Calculated properties

Within HISS, a vacant C site near the SiO2/4H-SiC interface, SiO2 on both polar faces (1.3 Å into the 4H-SiC from interface 1, the Si face, (0001), of 4H-SiC against SiO2, at a site bonded to 4 Si) (remark: one site in one model; a metastable level in HSE06; includes a wider rearrangement of the stack; the same calculation in HSE06 missed its lab check) is found to have an E(0/-1) − EV in terms of the 4H-SiC valence band edge of 3.43 eV.

Within harmonic transition-state theory on optB88-vdW//rev-vdW-DF2, the reaction CHCHCHC* → CHCHC* + CH* on Si-terminated Mo3Si(110) (remark: the same calculation in rev-vdW-DF2 missed its lab check on barriers) is found to have a log10 of the rate constant of the forward reaction in s⁻¹ at 200 °C of -1.7, a log10 of the rate constant of the forward reaction in s⁻¹ at 300 °C of 0.9, a log10 of the rate constant of the forward reaction in s⁻¹ at 400 °C of 2.7 and a log10 of the reverse rate constant in s⁻¹ at 300 °C, per site at unit coverages of 1.5.

gaseous SnMeBr2 (name: dibromo(methyl)tin) was studied in ωB97M-V without VV10//ωB97X-D3(BJ), where its permanent dipole moment (PDM) equals 3.12 D.

Within RPBE//rev-vdW-DF2, CH3CCH2 adsorbed on the (131) surface of C54-phase TiSi2 with mixed Si/Ti termination (lattice parameters a < b < c) (remark: the same calculation in rev-vdW-DF2 missed its lab check) is found to have a formation energy referenced to gas-phase CH4 and H2 of 3.19 eV.

The Si_i defect in calcium disilicide [R-3m, rhombohedral] (Si-Si dumbbell on Si's site, oriented about ⟨010⟩) was studied in RPBE + dilute-defect thermodynamics with r²SCAN vibrations (remark: not checked against measurements), where its log10 of the equilibrium defect concentration per lattice site at 400 °C in the stoichiometric crystal equals -12.4, its log10 of the equilibrium defect concentration per lattice site at 400 °C with 0.2 at.% excess Ca equals -15.5 and its log10 of the equilibrium defect concentration per lattice site at 400 °C with 0.2 at.% excess Si equals -10.8.

tetragonal (P42/nmc) Hf0.5Zr0.5O2 co-doped with 3.12 at.% Ga and 3.12 at.% Ta (cation basis) (stress-free, one quasi-random Hf15Zr15GaTaO64 cell) was studied in HSE06 on r²SCAN+rVV10 geometries (remark: the same calculation in r2SCAN+rVV10 missed its lab check), where its energy difference from the polar Pca2_1 phase, E − E(Pca2_1) equals 34.9 meV per formula unit.

Within transition-state theory on RPBE//r²SCAN+rVV10, the ligand transfer O* + CF4 → O-CF3* + F*, which hands F to a top Mo atom (originally bonded to 6 O) on α-MoO3 (010), clean surface (1.29 nm² cell) (remark: not checked against measurements; the slab may be too thin) is found to have a common logarithm of the reaction frequency per free site in s⁻¹ at 150 °C, gas supplied at 1 Torr of -41.8, a common logarithm of the reaction frequency per free site in s⁻¹ at 250 °C, gas supplied at 1 Torr of -33.4 and a common logarithm of the reaction frequency per free site in s⁻¹ at 350 °C, gas supplied at 1 Torr of -27.6.

gaseous RhF6 was studied in ωB97M-V//ωB97X-D3(BJ), where its multiplicity of the electronic ground state equals 4.

Within r²SCAN+rVV10, an N atom (bonded to 2 C and Sn) of intact adsorbed Sn(NMe2)4 on bare amorphous InGaZnO4 (coverage 0.86 per nm²) (remark: one small patch, and a learned potential made the glass) is found to have a minimum N–C bond length of 1.44 Å, a longest N–C bond of 1.45 Å, a r(N-Sn) of 2.07 Å and a vertical offset Δz from the highest non-H atom of the pre-adsorption surface of 2.5 Å.

Within HSE06 hybrid DFT, tetragonal (P42/nmc) ZrO2 (stress-free) (remark: not checked against measurements) is found to have an average high-frequency dielectric constant ε∞ of 4.74.

Within DFT (PBEsol), the band of the symmetric C-H stretch of CH3 bonded to Si (3 modes per cell) at the reacting site after the step N-H* + SiMe3(NMe2) → N-SiMe3* + HNMe2 on α-cristobalite SiO2(101) with 4.9 NH2 per nm² (1.6 nm² cell) (remark: not checked against measurements; one of several forms of this termination; the product may have lower forms) is found to have an IIR per cell (E ⊥ surface) of 6.0 km/mol.

Within r2SCAN meta-GGA, H_i defect in amorphous Ga-Zn oxide, cation ratio Ga:Zn = 1:1 (162-atom sample no. 6) (remark: a learned potential made the glass; the activation energy is too high, to judge by measurements) is found to have a long-range migration barrier from the lowest-energy site, charge state +1 of 1.27 eV.

Within ωB97M-V//ωB97X-D3(BJ), the gas-phase ion-pair formation e⁻ + Te(OH)(OEt) → Te(OH)⁻ + OEt⁺ (rearranged) + e⁻ (remark: not checked against measurements) is found to have a 0 K thermochemical threshold energy of 6.79 eV.

Within RPBE on rescaled rev-vdW-DF2 geometries, In_Al in Al3Sc(111) (Al/Sc-terminated, site depth 4.9 Å) (remark: the same calculation in rev-vdW-DF2 missed its lab check on pure metals) is found to have a formation energy of substitutional In at the Al site relative to InH3(g) − 3/2 H2(g) and Al(s) of -1.22 eV.

Within ωB97M-V//ωB97X-D3(BJ), gaseous As(NH2)2 (name: diamidoarsenic) is found to have a positive-ion energy change on relaxing from the neutral's geometry of -0.71 eV.

Within DFT (PBEsol), perovskite-type SrTiO3 in which barium replaces 3 of the strontium atoms in 4 formula units (lowest arrangement found, (001) film at -1% biaxial strain, space group Pm, pseudocubic axes a ≤ b) (remark: not checked against measurements; functionals give different space groups; for one orientation of the dopants) is found to have a lattice parameter along the a axis of 3.926 Å, a b-axis lattice constant of 3.926 Å, a c lattice parameter of 4.023 Å, a cell volume per formula unit of 62.00 Å3, an average cation–anion–cation bond angle between linked octahedra of 173.8 ° and a maximum lattice angle deviation from 90° of 0.1 °.